Formula	System	Functional	Remark	Result
alpha-cristobalite SiO$_2$(101) with 4.9 surface hydroxyls per nm² present as single silanols	methoxo(methyl)bis(methylcyclopentadienyl)hafnium adsorbed, 1.63 nm² cell	ωB97M-V//r2SCAN+rVV10	not checked against measurements	molecular adsorption energy (negative if bound) -1.19 eV
amorphous HfO2 with 6.7 OH per nm²	tetrakis(tert-butoxo)hafnium adsorbed on a full inhibitor layer of ethanol (bound by EtOH + OH* → C2H5O* + H2O; 5.9 per nm²), less one molecule per cell,, 1.19 nm² cell	r2SCAN+rVV10	not checked against measurements; crowded by its periodic images; one patch of a glass that a learned potential made	molecular adsorption energy (negative if bound) -1.11 eV
bare TiN(100)	trimethylgallium adsorbed on a full inhibitor layer of butanethiol (bound by BuSH → C4H9S* + ½ H2; 5.6 per nm²), less one molecule per cell,, 1.78 nm² cell, gas at 10 Pa	transition-state theory on rev-vdW-DF2//r2SCAN+rVV10	not checked against measurements; the reference layer relaxed to a lower form; with estimated vibrations	log10 of the equilibrium fractional coverage by the intact molecule at 250 °C, ignoring reactions -9.3
bare (0001) face of ruthenium	tris(acetylacetonato)ruthenium adsorbed on a full inhibitor layer of aniline (bound by aniline → C6H6N* + ½ H2; 1.9 per nm²), less one molecule per cell,, 1.57 nm² cell, gas at 10 Pa	transition-state theory on rev-vdW-DF2//r2SCAN+rVV10	not checked against measurements; with estimated vibrations	log10 of the equilibrium fractional coverage by the intact molecule at 250 °C, ignoring reactions 0.0
bare (110) face of tungsten	reaction Hf(MeCp)2Me2 → Hf(MeCp)Me2* + MeCp* (Hf(MeCp)2Me2 = dimethylbis(methylcyclopentadienyl)hafnium) at a full inhibitor layer of aniline (bound by aniline → C6H6N* + ½ H2; 2.7 per nm²), 1.48 nm² cell	r2SCAN+rVV10	not checked against measurements; from a constrained structure, not a true saddle; the inhibitors move aside, over an unknown barrier	transition-state energy relative to the separated reactants 5.11 eV; E$_{TS}$ − E$_{IS}$, with the adsorbed state as initial state (IS) 6.00 eV